Computed values

Calculations on anatase (titanium(IV) oxide) with r2SCAN yield an energy of formation of -3.37 eV per atom. In experiments on it, the formation enthalpy is -945 kJ/mol (anatase, 298 K).
With MACE-MPA-0 (machine-learned potential), we obtain for AlN2Ru in P-4m2, tetragonal (remark: doubtful: it relaxed to a cell whose proportions differ from the given one's by over 8%) an energy of formation of -0.27 eV per atom.
Calculations on Ge2TaTi in R-3m, rhombohedral with r2SCAN yield an energy of formation of -0.27 eV per atom.
Calculations on zircon-type yttrium orthoarsenate in I41/amd, tetragonal with PBEsol yield an energy of formation of -2.48 eV per atom.
Calculations on CuIn2Ni3 in P-6m2, hexagonal with r2SCAN yield an energy of formation of -0.05 eV per atom.
With PBE, we obtain for YZr3B8 in P6/mmm an energy of formation of -0.90 eV per atom.
With r2SCAN, we obtain for B2 cobalt monoaluminide an energy of formation of -0.55 eV per atom. In the lab, it shows a formation enthalpy of -26.4 kcal/mol (CsCl type).
Calculations on CdAu5 in F-43m with PBE (remark: doubtful: it includes the strain energy of another functional's geometry) yield an energy of formation of 0.02 eV per atom.
Calculations on GeO2Pt in R-3m, rhombohedral with LDA (remark: doubtful: it includes the strain energy of another functional's geometry) yield an energy of formation of -0.91 eV per atom.
With SCAN, we obtain for As2BeK4 in R-3m, rhombohedral (remark: doubtful: it includes the strain energy of another functional's geometry) an energy of formation of -0.54 eV per atom.
Calculations on C4Hf3Ta in Pm-3m, cubic with PBE yield an energy of formation of -0.93 eV per atom.
Calculations on AgBr4Rb3 in Pm-3m, cubic with r2SCAN (remark: doubtful: it includes the strain energy of another functional's geometry) yield an energy of formation of -1.59 eV per atom.
Calculations on AlRu2Ta in P4/mmm, tetragonal with SevenNet-0 (machine-learned potential) yield an energy of formation of -0.64 eV per atom.
Calculations on calcite-type zinc(II) carbonate with PBE+D3(BJ) (remark: doubtful: it includes the strain energy of another functional's geometry) yield an energy of formation of -1.45 eV per atom. Experimentally, ZnCO3 (R-3c) has a formation enthalpy of -812.78 kJ/mol (298.15 K).
Calculations on CdSSe2Zn2 in I-4m2, tetragonal with PET-OMat-S (machine-learned potential) yield an energy of formation of -0.69 eV per atom.
Calculations on AgCu3I4 in P-43m, cubic with PET-OMAD-S (machine-learned potential) yield an energy of formation of -0.25 eV per atom.
Calculations on BiMgTl in P4/nmm, tetragonal with PBE (remark: doubtful: it includes the strain energy of another functional's geometry) yield an energy of formation of -0.16 eV per atom.
With PET-MAD-S 1.6 (machine-learned potential), we obtain for CaP2Pb2 in P-3m1, trigonal an energy of formation of -0.62 eV per atom.
With PBEsol, we obtain for InGaAl2N4 in I-4 an energy of formation of -0.88 eV per atom.
Calculations on ordered Zr0.5Ti0.5WN2 in I-4m2, tetragonal with PET-MAD-S 1.6 (machine-learned potential) yield an energy of formation of -0.83 eV per atom.
With PBE, we obtain for B6Hf2V in R-3m, rhombohedral (remark: doubtful: it includes the strain energy of another functional's geometry) an energy of formation of -0.88 eV per atom.
Calculations on B11 TiAu in P4/nmm with PET-OMat-S (machine-learned potential) yield an energy of formation of -0.45 eV per atom.
With PET-OMAD-S (machine-learned potential), we obtain for B2 AuZn in Pm-3m, cubic an energy of formation of -0.23 eV per atom. In the lab, it shows a formation enthalpy of -46.1 kJ/mol (298 K).
Calculations on CHf3N2 in P-3m1, trigonal with PBEsol yield an energy of formation of -1.68 eV per atom.
Calculations on B2LaRh3 in P6/mmm, hexagonal with PBE yield an energy of formation of -0.65 eV per atom.
Calculations on C4MoVW2 in Pmm2, orthorhombic with r2SCAN yield an energy of formation of -0.21 eV per atom.
Calculations on ordered In0.5Ga0.5N in I-42d, tetragonal with vdW-DF-C09 (remark: doubtful: it includes the strain energy of another functional's geometry) yield an energy of formation of -0.45 eV per atom.
Calculations on LaAuGe in P63mc with r2SCAN yield an energy of formation of -0.98 eV per atom.
Calculations on Mo2NbW in Fm-3m, cubic with PET-OMAD-S (machine-learned potential) yield an energy of formation of -0.09 eV per atom.
Calculations on cadmium(II) telluride in P63/mmc, hexagonal with PBE yield an energy of formation of -0.26 eV per atom. When CdTe (F-43m) is measured, the formation enthalpy is -92.5 kJ/mol (single crystal, 298 K).
With PBEsol, we obtain for Ag2AlCu in I-4m2, tetragonal an energy of formation of -0.08 eV per atom.
Calculations on Ge2Si2TiW in P4mm, tetragonal with PBEsol yield an energy of formation of -0.33 eV per atom.